Simulation summary

[optB88-vdW//rev-vdW-DF2] cyclo[C(CH2CH3)(O)CCCHCHCH]* → CH3CH2C(O)CCCHCHCH* on Mo(321) (remark: not checked against measurements): ΔEr (each adsorbed species calculated separately) = -0.21 eV
[r²SCAN+rVV10//rev-vdW-DF2] the reaction RuH* + H* → Ru* + H2* on Ru(0001) (remark: this method puts whole depositions too far uphill): ΔEr (each adsorbed species calculated separately) = 0.52 eV
[r²SCAN+rVV10] a-SiO2 with an OH site density of 4.1 sites/nm², reaction [C4H10O3P]* + Ru(chd)(CO)3 → [C4H10O3P]Ru(chd)(CO)2* + CO (Ru(chd)(CO)3 = tricarbonyl(1,3-cyclohexadiene)ruthenium) at a full inhibitor layer of butylphosphonic acid (bound by BuPO3H2 + OH* → PC4H10O3* + H2O; 3.4 per nm²), less one molecule per cell,, supercell area of 1.45 nm² (remark: not checked against measurements; one patch of a glass that a learned potential made; the slab has a lower form): energy change of reaction from isolated reactants to adsorbed products = 0.61 eV, net reaction energy with reactants and products at infinite separation = 0.81 eV